First-principles data

According to DFT-r2SCAN, an extra Cu atom in amorphous Ru37Ta37N26 (relaxed from the largest voids, mean over sites) (remark: a learned potential made the glass) has a Bader charge of Cu (at rest) of -0.07 e, a Bader volume of Cu (at rest) of 12.1 Å³, a magnetic moment of Cu (at rest) of 0.0 μB and a distance from Cu to its nearest atom (at rest) of 2.03 Å.
At the r2SCAN on r2SCAN+rVV10 geometries level, a surface Cu atom (bonded to 9 Cu, and to O of the adsorbate; 0.1 Å above the adsorbate-free surface's top heavy atom; one of 6 alike) beside reacted O3 (split into O2 (on Cu) and O (on Cu)) on Cu(111) (clean surface) (1.14 nm⁻² coverage) (remark: other products may be lower) shows a Bader charge of Cu (ground state) of 0.21 e, a Bader charge of Cu (with the core hole, counting its charge) of 0.70 e and a range of the initial-state Cu 2p3/2 shifts over the like atoms (highest less lowest) of 0.33 eV.
According to DFT-r2SCAN, Cu_i in amorphous Ta2O5 (net charge +1, mean of the cells) (remark: a learned potential made the glass) has a Bader charge of Cu (at the transition state of migration) of 0.80 e, a net spin moment (at the transition state of migration) of 0 μB, a distance from Cu to its nearest atom (at the transition state of migration) of 1.93 Å and a strain energy of the glass (at the transition state of migration) of 0.55 eV.
At the DFT-r2SCAN level, Cu at the N position (CuN) in titanium nitride (TiN) [Fm-3m] shows a Bader charge of Cu of -1.10 e, a magnetic moment of Cu of 0.0 μB, a relaxation volume of 9.5 Å³ and a shortest Cu-Ti distance of 2.29 Å.
At the DFT-r2SCAN level, Cu at the Ti position (CuTi) in AlTi2C [P6_3/mmc] shows a Bader charge of Cu of 0.04 e, a magnetic moment of Cu of 0.0 μB, a relaxation volume of -3.4 Å³ and a shortest Cu-C distance of 2.17 Å.
At the DFT-r2SCAN level, Cu_i in amorphous Na2Si2O5 (net charge 0, mean of the cells) (remark: a learned potential made the glass; charge or spin leaves the guest in some cells) shows a Bader charge of Cu (at the transition state of migration) of 0.32 e, a net spin moment (at the transition state of migration) of 1 μB, a distance from Cu to its nearest atom (at the transition state of migration) of 1.92 Å and a strain energy of the glass (at the transition state of migration) of 1.21 eV.
At the DFT-r2SCAN level, interstitial H next to interstitial H in Cu2O [Pn-3m] (charge 0) shows a Bader charge of Cu (one atom 3.4 Å from the defect's centre) of 0.55 e, a Bader charge of Cu (one atom 3.5 Å from the defect's centre) of 0.56 e, a Bader charge of O (one atom 3.5 Å from the defect's centre) of -1.11 e, a Bader charge of Cu (mean over 2 atoms 3.6 Å from the defect's centre) of 0.56 e, a Bader charge of O (mean over 2 atoms 3.6 Å from the defect's centre) of -1.09 e and a Bader charge of Cu (one atom 3.8 Å from the defect's centre) of 0.58 e.
According to DFT-r2SCAN, Cu migration by the vacancy mechanism in Ta4N3 [I4/mmm] (an ordered alloy, on Ta's site, paired with a vacancy of Ta) has a Bader charge of Cu (at the transition state) of 0.14 e, a magnetic moment of Cu (at the transition state) of 0.0 μB, a relaxation volume (at the transition state) of -2.7 Å³, a shortest Cu-N distance (at the transition state) of 2.29 Å and a shortest Cu-Ta distance (at the transition state) of 2.62 Å.